DFT results

Crystal, Space group, System, Theory, Remark, Result
non-crystalline InGaZnO₄, -, "Ga atom (neighbours O at 1.79, 1.89 and 1.96 Å; H at 1.61 Å; nearest metal Zn at 2.68 Å; 1.61 Å from the defect) at interstitial H (charge -1; as H on metal; nearest metals Ga at 1.6 Å, Zn at 1.7 Å, In at 2.9 Å, Zn at 3.0 Å and Zn at 3.5 Å)", r2SCAN, "such values missed their lab check; a learned potential made the glass; usually not the lowest form at this charge; includes a lasting rearrangement of the glass; the sign means little, as η is near 1", quadrupole coupling C_Q of ⁷¹Ga 26.2 MHz; field-gradient asymmetry η 0.90
aqueous cleavage of the Sb-O bond of Sb(OH)2-OSb(OH)2 (a cluster model of the native oxide of a III-V compound of Sb) by F⁻, -, "extra explicit waters: 3, etchant: 1 M, mechanism: associative", ωB97M-V/C-PCM//B3LYP-D4, this method missed its lab check, "Gibbs energy of the third intermediate relative to the separated reactants (adduct, 25 °C) 39.6 kJ/mol; Gibbs energy of the product complex relative to the separated reactants (25 °C) 12.4 kJ/mol"
the first transition state in the aqueous cleavage of the Ga-P bond of Ga(OH)2(H2O)-PH2 (a cluster model of GaP) by HF, -, "6 further explicit waters, etchant at 1 mol/L, a path on which the metal first binds the new group; at this point: Ga-F forms", ωB97M-V/SMD//B3LYP-D4, -, Ga-P Wiberg bond order (bond to the leaving group) 0.97; intrinsic atomic orbital charge on the central Ga 1.09 e; intrinsic atomic orbital charge on the leaving P -0.20 e; Ga-F Wiberg bond order (forming bond) 0.18
Y_Al–O_N pair at the 180° (101̄0) domain wall in wurtzite AlN, -, "IDB* zigzag boundary, defect charge q = +1, at (0.333, 0.667, 0) and (0.333, 0.667, -0.5) in units of the non-polar parent's lattice vectors, sheet density of one defect per 93 Å², wall translated with a flat profile", r2SCAN on r2SCAN+rVV10 geometries, not checked against measurements, barrier for the same area of wall without the defect 3.110 eV
the reaction Ir(C2H4)2(acac)(g) + 5/2 H2(g) → Ir(s) + 2 C2H4(g) + 2 CO(g) + 3 CH4(g), -, acac: acetylacetonate, RPBE//rev-vdW-DF2, "this method missed its lab check, putting depositions too far uphill", electronic reaction energy -1.39 eV; reaction free energy with each gas at 1 bar (200 °C) -4.16 eV; reaction free energy with each gas at 1 bar (300 °C) -4.74 eV; reaction free energy with each gas at 1 bar (400 °C) -5.30 eV
Si, Fd3̄m, "PKA on the Si sublattice, [0.03 -1 0.37] recoil in a 144-atom cell at 0 K, 4-fold Si coordination, launched 43° from the vector to a bonded neighbour, initial line of flight passing 1.2 Å from the Si atom 4.3 Å ahead", r2SCAN molecular dynamics, -, greatest kinetic energy of any other atom (after a recoil of 6.91 eV) 2.8 eV; greatest kinetic energy of any other atom (after a recoil of 8.29 eV) 3.0 eV; greatest kinetic energy of any other atom (after a recoil of 9.95 eV) 2.6 eV; greatest kinetic energy of any other atom (after a recoil of 11.9 eV) 2.6 eV; greatest kinetic energy of any other atom (after a recoil of 14.3 eV) 2.3 eV; greatest kinetic energy of any other atom (after a recoil of 15.7 eV) 3.2 eV
MgO, Fm3̄m, Ptᵢ center, r2SCAN with HSE06 band edges, a lower state may be missing, zero phonon line (electron capture at charge +1) 3.75 eV; relaxation energy (electron capture at charge +1) 1.40 eV; mean phonon energy (electron capture at charge +1) 64 meV; lower bound on the Huang Rhys factor (electron capture at charge +1) 21.8; classical barrier to nonradiative capture (electron capture at charge +1) 0.99 eV; emission width at 300 K (electron capture at charge +1) 0.77 eV
the gas-phase dissociative ionization e⁻ + RuCpH(CO) → RuCpH + CO⁺ + 2 e⁻, -, -, ωB97M-V//ωB97X-D3(BJ), not checked against measurements, thermochemical threshold energy at 0 K 16.18 eV